According to r2SCAN+rVV10, bis(ethylcyclopentadienyl)ruthenium adsorbed on TiN(111), with a full layer of NH in the places of the next N (0.93 nm² cell) has a min. d(H···H) between adsorbate and surface of 1.94 Å and a Q_Bader(adsorbate) of -0.01 e.

According to r2SCAN+rVV10, H2 adsorbed on hydroxylated monoclinic ZrO2(-111), with 4.5 bridging OH per nm², carrying the product of MoCl5 → MoCl4* + Cl* (1.33 nm² periodic slab model) (remark: the precursor's own reaction is doubtful; the reference surface relaxed to a lower form) has a min. d(H···H) between adsorbate and surface of 2.13 Å and a Q_Bader(adsorbate) of 0.00 e.

According to r2SCAN+rVV10, H2 adsorbed on amorphous SiO2 with 4.1 OH per nm², carrying the product of O-H* + RuCpEt(CO)2 → O-Ru(C5H5)(CO)2* + C2H6 (1.45 nm² periodic slab model) (remark: one patch of a glass that a learned potential made; the precursor's own reaction is doubtful; the slab has a lower form) has a min. d(H···H) between adsorbate and surface of 2.19 Å and a Q_Bader(adsorbate) of 0.01 e.

At the r2SCAN+rVV10 level, bis(ethylcyclopentadienyl)ruthenium adsorbed on a full inhibitor layer of 2,2,6,6-tetramethyl-3,5-heptanedione (enol) (bound by Hthd + NH2* → C11H19O2* + NH3; 1.7 per nm²), less one molecule per cell, on a-Si3N4 with an areal density of 4.3 per nm² for NH2 and 4.3 per nm² for NH (1.16 nm² periodic slab model) (remark: crowded by its periodic images; one patch of a glass that a learned potential made; the reference layer relaxed to a lower form; the slab has a lower form) shows a min. d(H···H) between adsorbate and surface of 2.12 Å, a Ru height of the precursor above the pristine layer's top heavy atom of -0.6 Å and a Q_Bader(adsorbate) of 0.00 e.

According to r2SCAN+rVV10, aniline adsorbed on AlN(0001), with NH2 on three in four of the top Al atoms and NH3 on the rest (1.00 nm² cell) (remark: the polar slab has an unscreened field) has a min. d(H···H) between adsorbate and surface of 2.30 Å and a Q_Bader(adsorbate) of 0.02 e.

According to r2SCAN+rVV10, dimethylbis(methylcyclopentadienyl)hafnium adsorbed on silicon (100) surface, 2×1 dimer reconstruction, with one hydrogen atom on each dimer atom (1.18 nm² periodic slab model) (remark: crowded by its periodic images) has a min. d(H···H) between adsorbate and surface of 2.20 Å.

At the r2SCAN+rVV10 level, H2 adsorbed on a full inhibitor layer of butylphosphonic acid (bound by BuPO3H2 → PC4H10O3* + ½ H2; 5.4 per nm²) on Cu(111) (clean surface) (1.48 nm² periodic slab model) (remark: includes a rearrangement of the surface) shows a min. d(H···H) between adsorbate and surface of 2.66 Å and a Q_Bader(adsorbate) of 0.00 e.